Calculated properties

Sr2FeO4 [I4/mmm], (001) surface
functional: DFT-r2SCAN
work function: 2.54 eV

Mo5W4 (110) [I4/mmm, #139]
functional: DFT-r2SCAN
work function: 4.66 eV

Zn2MnCa2As2O2 (103) [I4/mmm, #139]
functional: DFT-r2SCAN
work function: 2.55 eV

AlNiTa4 (221) [P4/mcc, #124], spin polarisation off
functional: DFT-r2SCAN
work function: 4.24 eV